Calculated properties

## rutile TiO2, (101) film at -2% biaxial strain, space group P21/c, the ideal rutile cell's axes, single domain at 0 K and fixed strain
r2SCAN+rVV10 with PBEsol's Born charges and ε∞ results
remark: this method missed its lab check; functionals disagree over twofold along one direction; undoped rutile TiO2 comes out much too soft
orientationally averaged static dielectric constant: 202
out-of-plane static dielectric constant: 296
static dielectric constant along a: 191
static dielectric constant along b: 161
static dielectric constant along c: 252